Relaxed structures from a DFT study of these cases:
- W on Ga's site with added H near the interface of amorphous HfO2 on amorphous InGaZnO4
- W on Ga's site near the interface of amorphous HfO2 on amorphous InGaZnO4

They can include metastable forms and reference structures, such as a clean host or a free molecule. Learned potentials proposed many of the starting structures, and made any amorphous part.

A periodic cell (Ga19HHf40In20O160WZn20, charge +3, net moment 1 μB), relaxed in r2SCAN:
261
Lattice="11 0 0 0 11 0 0 0 26.3517" pbc="T T T"
O 7.942 1.082 0.061
O 6.077 8.423 0.12
In 1.731 9.312 0.288
O 4.417 5.741 0.448
O 5.202 0.133 0.524
Ga 0.822 4.353 0.728
O 3.461 8.276 0.696
O 10.324 5.585 0.845
In 9.6 2.128 0.962
Zn 5.232 2.083 1.05
O 0.2 7.95 1.142
O 7.639 9.807 1.525
Zn 6.969 7.495 1.603
O 7.179 5.434 1.652
In 1.879 1.051 1.938
In 9.691 9.549 1.889
In 4.858 9.586 1.859
O 0.739 10.293 1.877
O 0.706 2.838 1.983
O 1.82 5.377 1.991
Zn 7.266 0.621 2.066
O 3.638 2.182 2.224
Ga 8.985 5.514 2.222
In 3.635 6.611 2.226
O 8.769 7.462 2.312
O 6.61 2.432 2.414
Ga 0.659 6.792 2.515
O 9.256 0.84 2.666
O 9.205 3.669 2.659
O 5.361 7.753 2.793
Zn 2.935 3.802 2.914
Zn 6.192 4.247 2.882
O 3.204 10.461 2.852
O 2.003 7.841 3.149
O 5.847 10.867 3.412
O 4.508 4.903 3.473
O 10.445 5.941 3.639
Ga 1.621 9.63 3.594
Zn 4.242 0.962 3.722
In 0.085 3.86 3.797
Zn 8.118 2.473 3.879
O 10.323 9.282 3.948
O 1.21 0.634 4.095
O 7.64 5.985 4.536
In 9.098 7.605 4.526
In 10.168 0.385 4.58
O 1.975 4.03 4.6
In 5.781 7.18 4.756
Ga 6.815 10.381 4.866
O 3.675 6.825 4.983
O 7.269 8.652 5.024
O 6.766 3.276 5.085
O 8.14 0.692 5.228
O 10.188 2.648 5.2
O 3.717 1.769 5.391
O 2.054 9.445 5.456
In 3.648 4.803 5.558
Ga 7.25 4.826 5.914
In 2.003 0.657 6.07
Zn 5.394 2.2 6.077
Ga 2.991 8.022 6.144
O 5.934 0.107 6.347
O 5.621 5.608 6.359
O 9.904 7.526 6.484
O 10.946 10.737 6.454
Zn 0.383 8.796 6.718
O 4.724 8.51 6.759
Ga 10.622 3.082 6.936
Ga 7.67 1.022 7.058
O 8.305 4.946 7.431
O 1.812 7.443 7.421
O 0.049 4.782 7.477
Ga 4.814 10.191 7.487
O 0.978 1.937 7.602
O 3.26 4.43 7.593
Ga 9.748 6.122 7.604
O 9.147 2.203 7.723
O 6.405 2.272 7.73
Zn 5.556 7.009 7.714
O 3.086 10.789 7.728
Zn 1.739 5.611 8.059
O 8.367 10.627 8.05
In 10.337 0.391 8.322
O 7.153 7.339 8.739
O 0.523 9.563 8.826
In 7.796 3.461 8.903
Zn 2.109 2.313 9.078
O 5.629 10.448 9.114
Ga 4.26 4.513 9.198
O 4.501 6.425 9.239
Ga 2.29 10.032 9.245
In 7.458 9.272 9.269
O 10.175 6.719 9.373
Zn 5.447 1.399 9.492
O 3.95 2.695 9.644
O 3.569 8.888 9.93
O 6.096 4.492 9.966
Ga 10.786 8.39 10.049
O 2.334 5.471 10.083
O 10.017 0.981 10.242
O 2.16 0.499 10.311
O 7.106 1.98 10.28
In 6.296 6.57 10.538
Ga 3.157 7.126 10.456
O 9.19 9.132 10.641
O 8.884 4.016 10.679
Ga 9.56 5.724 10.814
O 1.356 2.856 10.861
O 1.331 8.027 11.054
Ga 4.742 9.851 11.092
O 6.346 8.803 11.16
In 8.331 0.731 11.307
Zn 0.567 1.049 11.307
O 4.986 0.624 11.49
Zn 6.786 3.424 11.649
Ga 1.669 4.514 11.58
In 3.342 1.867 11.674
O 8.127 6.511 11.672
O 10.951 5.244 11.924
O 4.546 6.688 11.889
O 3.357 3.93 12.259
In 8.206 8.524 12.453
In 9.765 3.337 12.58
O 3.725 9.258 12.677
O 0.478 10.091 12.666
O 7.88 2.189 12.858
H 1.205 10.719 12.919
O 10.655 1.532 13.002
Ga 4.395 5.196 12.989
O 8.113 10.559 12.978
O 6.181 4.526 13.142
O 2.085 6.492 13.091
W 1.371 8.264 13.055
O 2.4 0.966 13.347
O 10.617 7.657 13.316
Zn 5.153 8.08 13.348
O 0.943 3.864 13.715
Zn 7.619 5.915 13.811
O 6.957 7.713 13.881
Zn 10.021 10.824 13.863
O 9.264 4.802 13.966
Hf 0.326 5.755 14.127
Zn 3.382 10.378 14.215
Hf 7.15 1.025 14.49
Hf 1.181 2.05 14.565
O 5.295 2.038 14.707
O 1.766 8.89 14.707
O 4.432 5.347 14.832
O 4.514 8.307 15.228
Hf 5.912 3.901 15.306
O 8.66 0.012 15.377
O 0.443 0.234 15.486
O 10.389 2.571 15.574
O 7.686 2.676 15.582
O 1.777 5.948 15.691
O 5.919 10.78 15.651
O 7.287 5.312 15.863
O 10.249 5.995 15.862
O 2.489 2.55 15.981
Hf 9.215 4.207 16.061
Hf 3.678 6.757 16.106
O 3.183 10.824 16.058
Hf 4.476 1.322 16.535
Hf 9.785 0.978 16.649
Hf 5.89 9.005 16.666
Hf 1.365 9.809 16.785
O 7.629 8.155 16.922
O 4.962 3.489 16.964
O 10.862 8.276 17.116
Hf 0.62 6.388 17.345
O 2.497 7.986 17.291
O 0.149 4.198 17.394
O 5.201 7.012 17.379
Hf 2.023 3.399 17.746
O 8.661 4.669 17.887
Hf 7.151 6.084 17.895
O 10.646 10.64 17.876
O 5.837 1.221 18.03
Hf 9.16 8.817 18.177
O 9.378 2.019 18.291
O 3.477 2.072 18.384
O 2.281 5.33 18.415
O 2.311 10.35 18.428
O 5.236 9.563 18.495
O 8.126 10.54 18.494
O 1.037 2.188 18.948
O 6.124 4.912 19.018
Hf 5.348 3.068 19.099
Hf 3.449 8.555 19.125
Hf 10.145 3.771 19.228
O 10.753 6.057 19.239
O 8.314 7.188 19.154
Hf 9.757 0.469 19.725
O 1.528 7.988 19.748
Hf 6.397 0.182 19.79
Hf 2.62 0.828 19.83
O 9.97 9.139 20.014
O 6.947 2.361 20.148
O 3.851 6.91 20.233
Hf 1.618 5.994 20.347
O 4.66 1.202 20.446
O 8.781 4.681 20.414
O 0.623 0.195 20.689
O 0.632 4.173 20.719
O 3.229 9.887 20.669
O 9.815 2.264 20.764
O 4.375 3.822 20.752
Hf 9.352 6.551 20.891
O 8.171 0.145 20.956
Hf 0.685 9.182 21.202
O 6.036 9.836 21.441
O 2.392 2.038 21.491
Hf 7.667 3.518 21.67
O 0.182 7.044 21.741
Hf 4.561 5.652 21.758
O 8.049 7.775 21.837
Hf 0.494 2.394 21.893
O 6.538 5.223 22.074
O 2.469 5.83 22.151
Hf 4.245 2.339 22.364
Hf 4.225 9.348 22.428
Hf 7.964 9.711 22.4
O 2.146 8.698 22.627
O 10.127 9.524 22.628
O 8.944 5.515 22.776
O 4.12 0.281 22.931
O 6.268 2.466 22.876
O 5.039 7.41 22.92
O 8.832 2.843 23.213
O 4.171 4.26 23.251
O 0.614 0.866 23.468
Hf 7.265 6.686 23.477
Hf 1.531 6.979 23.517
O 0.491 3.467 23.562
O 8.541 0.084 24.013
O 7.204 8.738 24.071
Hf 9.7 4.422 24.348
O 3.306 2.144 24.366
Hf 10.435 10.451 24.433
Hf 7.423 1.972 24.542
O 6.155 0.346 24.616
O 0.085 6.039 24.605
O 4.023 9.314 24.576
O 2.971 6.376 24.742
O 5.877 5.885 24.813
O 0.629 8.649 24.921
Hf 4.163 0.31 24.996
Hf 1.222 2.07 25.025
O 8.502 6.371 25.149
Hf 3.967 4.359 25.24
Hf 4.605 7.442 25.367
O 8.177 3.661 25.499
O 5.526 3.135 25.807
Hf 7.295 10.026 25.79
O 10.707 3.312 25.924
Hf 10.136 7.28 25.872
O 9.296 9.249 25.895
O 10.84 0.784 25.96
O 2.231 3.719 26.046
O 2.398 0.392 26.164
Zn 6.793 4.826 26.212

A periodic cell (Ga19HHf40In20O160WZn20, charge +2), relaxed in r2SCAN:
261
Lattice="11 0 0 0 11 0 0 0 26.3517" pbc="T T T"
O 7.808 1.046 0.067
O 5.998 8.389 0.116
In 1.691 9.306 0.236
O 4.344 5.708 0.443
O 5.138 0.081 0.454
Ga 0.822 4.339 0.737
O 3.4 8.263 0.684
In 9.468 2.176 0.899
O 10.314 5.582 0.886
Zn 5.199 2.022 1.01
O 0.192 7.949 1.115
O 7.569 9.771 1.54
Zn 6.956 7.535 1.621
O 7.148 5.447 1.712
In 4.808 9.566 1.828
O 0.721 10.285 1.843
In 1.843 1.043 1.905
In 9.659 9.588 1.858
O 0.725 2.853 2.007
O 1.806 5.367 1.996
Zn 7.239 0.599 2.073
O 3.618 2.155 2.191
In 3.612 6.594 2.231
Ga 8.96 5.517 2.262
O 8.777 7.474 2.288
O 6.587 2.426 2.369
Ga 0.628 6.776 2.482
O 9.254 0.814 2.593
O 9.189 3.659 2.679
O 5.33 7.751 2.8
O 3.174 10.444 2.839
Zn 2.898 3.765 2.91
Zn 6.157 4.226 2.898
O 1.964 7.82 3.148
O 5.812 10.869 3.391
O 4.469 4.864 3.466
O 10.43 5.937 3.644
Ga 1.59 9.608 3.573
Zn 4.202 0.947 3.701
Zn 8.073 2.482 3.845
In 0.08 3.858 3.814
O 10.32 9.309 3.929
O 1.208 0.615 4.076
O 7.666 6.026 4.532
In 9.114 7.631 4.514
In 10.171 0.401 4.563
O 1.973 4.006 4.619
In 5.783 7.229 4.772
Ga 6.826 10.414 4.825
O 6.734 3.353 5.035
O 3.67 6.802 4.952
O 7.292 8.694 4.978
O 8.131 0.775 5.138
O 10.225 2.614 5.223
O 3.726 1.757 5.38
O 2.028 9.401 5.449
In 3.674 4.791 5.545
Ga 7.267 4.875 5.91
In 1.998 0.655 6.049
Zn 5.42 2.206 6.029
Ga 2.981 7.979 6.127
O 5.963 0.141 6.307
O 5.671 5.696 6.375
O 9.964 7.509 6.453
O 10.973 10.765 6.469
O 4.741 8.496 6.688
Zn 0.398 8.811 6.691
Ga 7.772 1.046 7.007
Ga 10.688 3.024 6.954
O 0.144 4.738 7.39
O 8.357 4.965 7.417
O 1.844 7.378 7.432
Ga 4.837 10.183 7.382
Ga 9.861 6.075 7.536
O 1.025 1.893 7.647
O 3.367 4.406 7.582
O 6.508 2.306 7.651
O 3.114 10.777 7.651
O 9.223 2.191 7.81
Zn 5.634 7.083 7.762
O 8.459 10.553 7.803
Zn 1.826 5.535 8.049
In 10.356 0.344 8.391
O 7.173 7.561 8.818
O 0.639 9.456 8.818
In 7.838 3.515 8.921
O 5.563 10.485 9.046
Zn 2.164 2.239 9.116
Ga 2.38 10.009 9.17
Zn 5.545 1.455 9.287
Ga 4.292 4.523 9.252
O 4.567 6.443 9.255
O 10.347 6.565 9.32
In 7.603 9.478 9.395
O 4.026 2.64 9.59
O 3.59 8.842 9.907
O 6.169 4.561 9.983
Ga 0.172 8.094 9.978
O 2.477 5.307 10.09
O 2.291 0.416 10.315
O 7.085 2.071 10.271
O 10.048 0.496 10.434
Ga 3.244 7.05 10.51
O 9.071 3.943 10.639
In 6.399 6.639 10.569
Ga 9.725 5.649 10.828
O 9.703 8.888 10.808
Ga 4.885 9.848 10.803
H 9.93 9.871 10.796
O 1.381 2.683 10.891
O 1.532 7.745 11.18
In 7.977 0.44 11.262
Zn 0.677 0.806 11.413
O 6.129 8.65 11.434
O 5.149 0.455 11.59
In 3.527 1.726 11.616
Ga 1.768 4.312 11.604
O 8.307 6.51 11.621
Zn 6.772 3.325 11.677
O 0.127 5.234 11.939
O 4.522 6.644 11.946
O 3.598 3.81 12.085
In 9.768 3.158 12.504
O 0.528 10.003 12.591
O 3.192 9.218 12.663
O 7.964 2.015 12.83
In 8.793 8.366 12.768
Ga 4.501 5.108 12.917
O 6.289 4.477 13.116
W 1.554 8.559 13.115
O 8.482 10.431 13.098
O 10.944 1.602 13.15
Zn 5.528 8.097 13.24
O 10.76 7.584 13.367
O 2.847 1.016 13.469
O 1.399 3.962 13.576
Zn 7.823 5.771 13.698
O 2.198 6.801 13.732
O 7.271 7.572 13.887
Zn 10.323 10.854 13.861
O 9.464 4.642 13.955
Hf 0.444 5.713 14.138
Zn 3.579 10.384 14.303
Hf 1.533 2.143 14.479
Hf 7.621 0.87 14.627
O 4.4 5.288 14.758
O 4.505 8.404 14.871
O 1.646 9.086 14.878
O 5.797 2.04 15.017
Hf 5.912 4.037 15.3
O 6.534 10.432 15.374
O 9.262 0.001 15.475
O 0.878 0.458 15.697
O 8.507 2.438 15.719
O 7.402 5.252 15.718
Hf 3.435 6.851 15.743
O 0.132 2.953 15.825
O 10.346 6.064 15.831
O 2.89 2.685 15.882
O 1.799 5.539 16.002
Hf 9.298 4.315 16.148
O 3.995 10.717 16.14
Hf 5.664 9.114 16.545
Hf 4.529 1.552 16.613
Hf 10.168 1.319 16.688
Hf 1.081 9.75 16.85
O 7.364 8.123 16.982
O 5.296 3.764 17.103
O 4.962 7.014 17.058
O 2.333 7.922 17.207
O 10.668 8.262 17.195
Hf 1.791 3.505 17.458
Hf 0.58 6.455 17.493
O 10.873 4.387 17.657
O 8.36 4.685 17.902
Hf 6.868 6.134 17.912
O 10.44 10.647 17.899
O 5.777 1.312 18.099
Hf 8.903 8.819 18.164
O 9.265 2.036 18.348
O 2.262 10.39 18.273
O 3.402 2.398 18.356
O 0.948 2.004 18.455
O 5.133 9.6 18.518
O 2.078 5.255 18.634
O 7.897 10.487 18.622
Hf 3.342 8.643 19.118
Hf 5.24 3.246 19.18
O 8.053 7.202 19.162
Hf 9.784 3.832 19.322
O 5.794 5.26 19.302
O 10.514 6.148 19.322
Hf 9.517 0.485 19.698
Hf 2.463 0.948 19.662
O 1.475 7.879 19.723
Hf 6.202 0.137 19.793
O 9.825 8.971 20.015
O 6.823 2.548 20.193
O 4.497 1.271 20.384
Hf 1.284 5.841 20.431
O 8.537 4.81 20.495
O 0.415 0.233 20.594
O 4.129 7.551 20.59
O 2.938 10 20.595
O 0.376 4.061 20.712
O 9.597 2.266 20.82
O 4.189 3.883 20.798
Hf 9.157 6.702 20.898
O 7.972 0.197 20.994
Hf 0.583 9.188 21.122
O 2.198 2.068 21.361
O 5.883 9.858 21.467
Hf 4.528 5.752 21.654
Hf 7.51 3.572 21.776
O 0.031 7.042 21.792
Hf 0.307 2.271 21.909
O 7.844 7.831 21.883
O 2.435 5.961 22.047
O 6.413 5.259 22.174
Hf 4.075 2.354 22.32
Hf 4.067 9.245 22.306
Hf 7.807 9.777 22.445
O 1.983 8.72 22.585
O 10.003 9.574 22.58
O 3.954 0.233 22.844
O 6.089 2.474 22.892
O 8.826 5.554 22.853
O 4.97 7.394 23.089
O 4.053 4.318 23.222
O 8.639 2.877 23.327
O 0.54 0.826 23.451
O 0.34 3.42 23.54
Hf 1.431 7.006 23.512
Hf 7.167 6.704 23.551
O 8.446 0.083 24.046
O 7.16 8.736 24.133
O 3.201 2.131 24.286
Hf 9.606 4.42 24.397
Hf 10.329 10.434 24.418
O 6.058 0.301 24.544
O 3.875 9.278 24.521
Hf 7.214 2.013 24.617
O 10.993 6.035 24.607
O 2.86 6.37 24.741
Hf 4.061 0.262 24.882
O 5.809 5.816 24.858
O 0.541 8.631 24.893
Hf 1.144 2.068 25.012
Hf 3.942 4.347 25.198
O 8.408 6.329 25.257
Hf 4.515 7.421 25.337
O 5.498 3.042 25.722
O 8.168 3.605 25.681
Hf 7.196 10.023 25.801
O 10.733 0.804 25.927
O 10.689 3.333 25.941
Hf 10.07 7.27 25.904
O 9.235 9.246 25.923
O 2.202 3.689 26.018
O 2.321 0.397 26.11
Zn 6.809 4.891 26.255

A periodic cell (Ga19HHf40In20O160WZn20, charge +2), relaxed in r2SCAN:
261
Lattice="11 0 0 0 11 0 0 0 26.3517" pbc="T T T"
O 7.906 1.032 0.069
O 6.061 8.402 0.07
In 1.768 9.272 0.233
O 4.428 5.702 0.441
O 5.185 0.119 0.501
Ga 0.868 4.317 0.731
O 3.497 8.251 0.699
O 10.356 5.468 0.815
In 9.551 2.158 0.91
Zn 5.226 2.065 1.041
O 0.414 7.815 1.037
Zn 6.983 7.461 1.525
O 7.549 9.781 1.551
O 7.171 5.4 1.702
O 8.905 7.426 1.714
In 4.916 9.56 1.84
In 9.655 9.611 1.837
In 1.85 1.014 1.898
O 0.754 10.206 1.869
O 0.723 2.82 1.995
O 1.841 5.332 2.034
Zn 7.264 0.611 2.08
Ga 9.005 5.492 2.146
O 3.621 2.157 2.203
In 3.658 6.583 2.209
O 6.608 2.415 2.406
Ga 0.702 6.778 2.508
O 9.291 0.794 2.599
O 9.217 3.653 2.664
O 5.407 7.717 2.77
O 3.234 10.435 2.806
Zn 6.191 4.225 2.945
Zn 2.929 3.756 2.954
O 2.033 7.802 3.196
O 5.835 10.861 3.437
O 4.488 4.889 3.497
O 10.379 6.003 3.575
Ga 1.702 9.605 3.568
Zn 4.223 0.941 3.694
In 0.087 3.872 3.787
Zn 8.126 2.483 3.868
O 10.189 9.258 3.893
O 1.22 0.58 4.066
O 7.687 6.061 4.51
In 10.174 0.365 4.561
O 1.96 4.045 4.633
In 9.13 7.616 4.612
In 5.79 7.246 4.766
Ga 6.823 10.416 4.888
O 6.747 3.393 4.997
O 3.7 6.865 5.008
O 7.297 8.691 4.999
O 8.132 0.776 5.16
O 10.213 2.626 5.184
O 3.728 1.752 5.368
O 2.05 9.428 5.451
In 3.657 4.853 5.566
Ga 7.271 4.9 5.9
Zn 5.428 2.227 5.973
In 2 0.655 6.06
Ga 3.016 8.043 6.191
O 5.97 0.147 6.383
O 5.687 5.73 6.377
O 9.977 7.526 6.512
O 10.957 10.772 6.462
O 4.755 8.561 6.768
Zn 0.417 8.839 6.758
Ga 10.665 3.047 6.921
Ga 7.758 1.058 7.031
O 0.123 4.761 7.374
O 8.325 4.99 7.418
O 1.84 7.438 7.458
Ga 4.834 10.229 7.511
O 1.014 1.928 7.602
O 6.484 2.371 7.607
O 3.333 4.462 7.59
Ga 9.828 6.076 7.572
O 3.08 10.773 7.691
O 9.181 2.24 7.764
Zn 5.655 7.115 7.772
O 8.444 10.579 7.861
Zn 1.779 5.589 8.065
In 10.345 0.394 8.4
O 0.576 9.531 8.827
In 7.796 3.531 8.922
O 7.15 7.607 8.871
Zn 2.075 2.297 9.126
Zn 5.464 1.614 9.176
O 4.504 6.534 9.246
Ga 2.33 10.05 9.244
O 5.502 10.657 9.19
Ga 4.23 4.61 9.263
O 10.247 6.581 9.335
In 7.691 9.479 9.509
O 3.952 2.721 9.645
O 6.083 4.608 9.956
Ga 10.977 8.187 9.971
O 3.596 8.945 9.991
O 2.422 5.394 10.082
O 2.238 0.512 10.313
O 6.961 2.087 10.275
O 10.038 0.924 10.355
Ga 3.167 7.145 10.497
In 6.292 6.686 10.583
O 8.886 4.028 10.676
O 1.326 2.803 10.868
Ga 9.564 5.737 10.854
O 9.545 8.893 10.85
Ga 4.891 9.969 10.898
O 1.433 7.875 11.049
In 8.126 0.554 11.207
Zn 0.641 0.929 11.435
O 6.117 8.719 11.488
In 3.441 1.866 11.639
Ga 1.662 4.431 11.589
Zn 6.751 3.425 11.655
O 8.122 6.506 11.695
H 10.604 9.674 11.8
O 10.984 5.239 11.914
O 4.474 6.688 11.956
O 4.83 0.333 12.126
O 3.409 3.929 12.195
In 9.698 3.233 12.502
O 0.299 9.975 12.465
In 8.579 8.397 12.715
O 7.848 2.068 12.793
O 3.056 9.223 12.766
Ga 4.427 5.164 12.987
O 10.71 1.566 13.073
W 1.469 8.413 13.092
O 8.297 10.468 13.099
O 6.199 4.498 13.154
Zn 5.381 8.114 13.241
O 2.433 1.169 13.318
O 2.035 6.678 13.287
O 10.581 7.587 13.311
O 1.06 3.929 13.685
Zn 7.632 5.849 13.812
O 9.281 4.723 13.93
Zn 10.07 10.895 13.91
O 7.128 7.675 14.002
Zn 3.607 10.725 13.97
Hf 0.254 5.766 14.114
Hf 7.155 0.962 14.478
Hf 1.203 2.123 14.549
O 5.269 2 14.736
O 4.383 5.264 14.825
O 1.427 8.859 14.823
O 4.513 8.306 14.977
Hf 5.892 3.855 15.325
O 8.595 0.047 15.523
O 0.409 0.262 15.473
O 7.676 2.673 15.53
O 10.4 2.618 15.59
O 5.872 10.727 15.576
O 1.727 5.919 15.718
O 7.264 5.282 15.857
O 10.199 5.992 15.862
Hf 3.607 6.811 15.908
O 3.158 10.809 15.893
O 2.486 2.54 16.04
Hf 9.181 4.205 16.056
Hf 4.417 1.288 16.542
Hf 5.858 8.944 16.557
Hf 9.797 1.024 16.666
Hf 1.333 9.829 16.747
O 7.6 8.155 16.936
O 4.972 3.443 16.986
O 5.153 6.969 17.172
O 2.504 7.998 17.239
O 10.831 8.28 17.168
O 0.113 4.214 17.427
Hf 0.592 6.396 17.352
Hf 1.988 3.412 17.78
O 8.616 4.665 17.89
Hf 7.11 6.081 17.868
O 10.622 10.657 17.891
O 5.787 1.174 18.042
Hf 9.117 8.822 18.192
O 9.339 2.026 18.324
O 3.45 2.097 18.42
O 5.196 9.488 18.386
O 2.355 10.392 18.363
O 2.228 5.334 18.468
O 8.091 10.535 18.571
O 0.995 2.188 18.968
O 6.063 4.934 18.998
Hf 5.324 3.062 19.096
Hf 3.431 8.559 19.074
Hf 10.1 3.783 19.237
O 8.271 7.18 19.151
O 10.706 6.062 19.255
Hf 9.73 0.475 19.744
O 1.5 7.991 19.722
Hf 6.396 0.192 19.808
Hf 2.594 0.819 19.829
O 9.93 9.123 20.034
O 6.925 2.359 20.152
O 3.868 6.957 20.241
O 8.729 4.684 20.417
Hf 1.573 6.007 20.36
O 4.638 1.201 20.459
O 3.204 9.882 20.639
O 0.606 0.179 20.677
O 4.354 3.826 20.749
O 0.592 4.187 20.731
O 9.775 2.277 20.805
Hf 9.316 6.551 20.885
O 8.154 0.173 21.004
Hf 0.66 9.17 21.193
O 6.017 9.82 21.426
O 2.369 2.04 21.491
Hf 7.657 3.507 21.695
Hf 4.536 5.656 21.744
O 0.149 7.049 21.749
O 8.015 7.761 21.839
Hf 0.479 2.425 21.894
O 6.514 5.211 22.079
O 2.45 5.858 22.154
Hf 4.228 2.328 22.347
Hf 4.19 9.325 22.397
Hf 7.958 9.703 22.407
O 2.117 8.688 22.618
O 10.102 9.531 22.624
O 8.931 5.5 22.786
O 4.087 0.253 22.911
O 6.242 2.454 22.882
O 5.025 7.401 22.95
O 4.142 4.255 23.238
O 8.769 2.877 23.292
O 0.589 0.873 23.461
Hf 7.262 6.657 23.479
Hf 1.472 6.982 23.546
O 0.479 3.486 23.56
O 8.519 0.072 24.031
O 7.246 8.706 24.087
O 3.312 2.128 24.353
Hf 9.686 4.442 24.418
Hf 10.423 10.45 24.435
O 6.136 0.316 24.587
Hf 7.37 1.978 24.583
O 0.021 6.074 24.644
O 3.981 9.292 24.564
O 5.856 5.835 24.803
O 2.933 6.366 24.753
O 0.586 8.67 24.903
Hf 4.147 0.287 24.973
Hf 1.22 2.057 25.01
Hf 3.991 4.331 25.224
O 8.457 6.261 25.178
Hf 4.585 7.416 25.334
O 8.23 3.584 25.656
O 5.562 3.084 25.767
Hf 7.271 10.019 25.783
O 10.751 3.278 25.906
O 9.295 9.289 25.947
O 10.839 0.775 25.97
O 2.265 3.688 26.048
Hf 10.048 7.281 25.998
O 2.387 0.373 26.146
Zn 6.823 4.833 26.222
